{"formula": "RhCo8", "sg": "I4/mmm", "xc": "DFT-PBEsol", "elastic constant C13 [GPa]": 191.4, "elastic constant C33 [GPa]": 325.2, "elastic constant C44 [GPa]": 163.0, "largest single-site spin moment (m_max) [μB]": 1.691, "Hill-averaged Poisson ratio": 0.292, "polycrystalline longitudinal elastic wave velocity vl [km/s]": 6.352}
{"formula": "Ca2GaAl2", "sg": "C2/m", "case": "(010) surface, 6.7 Å film", "xc": "r2SCAN+SOC", "electron work function [eV]": 3.4}
{"formula": "monoclinic ordered Rb0.5K0.5GeH3", "sg": "Pm", "xc": "GAM", "hole effective mass (harmonic mean over directions) [m_0]": 0.990}
{"formula": "(10-10)-oriented trigonal platinum monoboride surface", "sg": "P-3m1", "case": "t_film = 13.3 Å", "xc": "DFT-HSE06", "remark": "doubtful: it includes the strain energy of another functional's geometry", "surface energy γ [J m-2]": 1.7}
{"formula": "trigonal Ca2MgO3", "sg": "P-3m1", "case": "S_O (next to 3 Ca and 3 Mg), site fraction 1/12", "xc": "DFT-r2SCAN", "energy of substitution [eV]": 3.4}
{"formula": "galena (lead sulfide)", "xc": "DFT-PBEsol", "polycrystalline shear modulus in the Voigt-Reuss-Hill approximation [GPa]": 33.07, "Young's modulus E in the Hill approximation [GPa]": 83.83, "elastic constant C11 [GPa]": 148.4, "elastic constant C12 [GPa]": 15.92, "elastic constant C44 [GPa]": 19.96, "Hill-averaged Poisson ratio": 0.267, "measured": "shear modulus = 34.3 GPa (isotropic-solid value), Young's modulus = 70.2 GPa (300 K, ultrasonic pulse-echo), C11 = 127 GPa (galena, single crystal, 298 K), C12 = 28.9 GPa (galena, 298 K), C44 = 25 GPa (single crystal), Poisson's ratio = 0.28 (300 K, ultrasonic pulse-echo)"}
{"formula": "tetragonal YGaAl6N8", "sg": "P-42m", "case": "neutral Ga_Al (site 1 of 3), 32-atom supercell, referenced to the pure elements", "xc": "r2SCAN+D3(BJ)-ATM", "remark": "doubtful: it includes the strain energy of another functional's geometry", "E_f [eV]": 1.8}
{"formula": "BeZn4Se3Te2", "sg": "Imm2", "case": "(100) surface, 6.1 Å film", "xc": "MS-PBEl", "IP [eV]": 5.3}